Calculated properties

Compound & System & Method & Remark & ⁷¹Ga quadrupolar coupling constant C_Q [MHz] & Quadrupolar asymmetry parameter η$_Q$ \\
\hline
low-density amorphous InGaZnO$_4$ (5.53 g/cm³) & Ga atom (bonded to 4 O; 2.94 Å from the defect) at interstitial H (charge -1; as a hydroxyl; nearest metals In at 2.5 Å, In at 2.7 Å, Ga at 2.9 Å, In at 3.0 Å and Ga at 3.0 Å) & DFT-r2SCAN & such values missed their lab check; a learned potential made the glass; it may ionize in a larger cell; metals trap two of the electrons, and in HSE06 such forms are almost never as stable as charge +1 & -7.9 & 0.85 \\